DFT results

## Nb2TiSe6 in C2/m, 2D sheet, 2L
LDA results
work function Φ: 5.32 eV

## (11-20)-oriented CaNiO3 surface in R-3c, 8.0 Å thin film
r2SCAN results
work function Φ: 6.43 eV

## Nb2Se3 in P3m1, 2D sheet, 2L
optB88-vdW results
remark: doubtful
work function Φ: 5.39 eV

## BSi2P in I-42d, (110) surface, 5.3 Å film
r2SCAN+D4 results
work function Φ: 4.82 eV

## Pd4Si, (101) surface slab, roughly 9 Å in thickness, outermost Pd sites occupied by Au
HSE06 results
work function Φ: 4.80 eV

## (010)-oriented NbNiGe surface in Pnma, 3.7 Å thin film
PBEsol results
work function Φ: 4.49 eV

## (110)-oriented Ru4Ir4Co surface in I4/mmm, 11.3 Å thin film
vdW-DF-cx results
work function Φ: 5.07 eV

## (100)-oriented YRu2CP surface in Cmcm, 3.7 Å thin film
r2SCAN results
work function Φ: 4.17 eV

## Ni3CuAl2 in Cmmm, (100) surface, 3.5 Å film
HSE06 results
remark: doubtful: the k-mesh, or the interpolation on it, may be too coarse
work function Φ: 4.49 eV

## Ti2TaGe in P4/mmm, (110) surface, 4.7 Å film
PBEsol results
work function Φ: 4.48 eV

## Cu5Si in P-62m, (10-10) surface, 15.2 Å film
HSE12s results
remark: doubtful
work function Φ: 4.12 eV

## Ag2Cu3Al, (001) surface slab, thickness t ≈ 13 Å (ordered-cell indices), Co substitution at the outermost Ag sites
PBEsol results
work function Φ: 4.87 eV